Simulation summary

According to PET-MAD, on structures that it relaxed and DFT didn't, the MnNi4Zn3 (01-18) surface in R-3m, No. 166 (remark: on (01−18), S nearest to Mn, H to Ni) has a dissociation barrier of adsorbed H2S (MLIP, on MLIP-relaxed structures) of 0.16 eV and an energy of the H2S dissociation transition state, optimised and evaluated with a machine-learned interatomic potential of -0.95 eV. At the PET-MAD, on structures that it relaxed and DFT didn't level, the chalcopyrite MgGeAs2 (110) surface (remark: on (110), S next to Mg, H to As) shows a dissociation barrier of adsorbed H2S (MLIP, on MLIP-relaxed structures) of 0.19 eV, an energy of the H2S dissociation transition state, optimised and evaluated with a machine-learned interatomic potential of -0.79 eV and a dissociative adsorption energy of H2S with fragments on neighboring sites, relaxed and evaluated with a machine-learned potential of -0.80 eV.